Simulation summary

amorphous SiO2 with 4.1 OH/nm², band of the O-H stretch of hydrogen-bonded OH bonded to Si (the 3rd highest in wavenumber of 3 such; one mode per cell) at the reacting site after the step O-H* + SiMe3(NC4H8) → O-SiMe2(NC4H8)* + CH4, cell area 1.5 nm² by r2SCAN+rVV10 (remark: one small patch, and a learned potential made the glass; the product may have lower forms) -> mean internuclear distance r of the bonds taking part in the stretch 1.042 Å, Cartesian interatomic force constant along the bond 20.7 eV/Å², H-bond contact distance between H and N 1.60 Å
H/Si(110) (H-capped everywhere but the reacting site), band of the Si-H stretch of SiH bonded to three Si (the higher in wavenumber of 2 such; 3 modes per cell) at the reacting site after the step GaCl3(g) → GaCl2* + Cl* (at two bonded surface atoms (bare Si and bare Si)), cell area 1.3 nm² by PBEsol (remark: the product may have lower forms) -> mean internuclear distance r of the bonds taking part in the stretch 1.505 Å
β-Si3N4(0001) with 6.0 NH2 and 6.0 NH per nm², band of the N-H stretch of weakly hydrogen-bonded NH bonded to Ru and Si (one mode per cell) at the reacting site after the step N-H* + RuCp2 → N-Ru(C5H5)* + CpH, 1.5 nm² cell by r2SCAN+rVV10 (remark: the product may have lower forms) -> mean internuclear distance r of the bonds taking part in the stretch 1.011 Å, Cartesian interatomic force constant along the bond 41.8 eV/Å², H-bond contact distance between H and N 2.36 Å
amorphous InGaZnO4 with 6.9 OH/nm², band of the Zr-O stretch of O bonded to two Zn and Zr (mixed with the symmetric Zn-O stretch of O bonded to two Zn and Zr; one mode per cell) at the reacting site after the step O-ZrCl3* + H2O → O-ZrCl2(OH)* + HCl (earlier: ZrCl4 binds at O-H and loses Cl as HCl), cell area 1.2 nm² by PBEsol (remark: one small patch, and a learned potential made the glass; other bonds also changed, which the equation doesn't show; the product may have lower forms) -> mean internuclear distance r of the bonds taking part in the stretch 1.954 Å